Calculations on GaF3 + CH3CH2OH → Ga(CH3CH2O)F2 + HF (gas-phase protonolysis) with ωB97X-D3(BJ) yield a Ga–F bond distance (reacting bond, first reactant) of 1.73 angstrom, a Mayer's bond order for the reacting gallium-fluorine bond in the first-listed reactant of 1.06, a q_Hirshfeld(Ga) in the first reactant of 0.83 e, an internuclear distance of the reacting H–O bond in the second reactant of 0.96 angstrom and a second-reactant Mayer bond order for the H–O bond that undergoes reaction of 0.98.
Calculations on the gas-phase reaction between GaF3 and SiHCl yielding the insertion product Ga(SiHClF)F2 with ωB97X-D3(BJ) yield a Ga–F distance in the product (broken bond) of 3.26 angstrom, a MBO of the broken Ga–F bond in the product of 0.00, a length of the newly formed Ga–Si bond in the product of 2.38 angstrom, a MBO of the newly formed Ga–Si bond in the product of 0.90, a length of the newly formed Si–F bond in the product of 1.60 angstrom and a MBO of the newly formed Si–F bond in the product of 1.13.
Calculations on the pre-reactive complex for gas-phase ligand exchange between RhF6 and Ga(CH3)3 to form Rh(CH3)F5 and Ga(CH3)2F (quartet PES) with ωB97X-D3(BJ) yield a distance between the Ga and F atoms that become bonded in the reaction of 2.04 angstrom and a gallium-fluorine bond order from Mayer analysis for the bond that the reaction forms of 0.33.